DFT results

Calculations on a (110) slab of HfO8W2 [C2/c, No. 15] with r2SCAN yield an ionization potential of 9.5 eV. Experimentally, Al2S4Zn (layered hexagonal) has a band gap of 4.36 eV. Calculations on Al2S4Zn [I-4, No. 82] with r2SCAN+rVV10 yield a theoretical band gap of 3.6 eV. With r2SCAN, we obtain for O4PbZr [I41/a, No. 88] an energy of formation of -2.3 eV per atom. With PBE0, we obtain for K8Li8Pb7SnF48 [P312] an energy of formation of -2.5 eV per atom.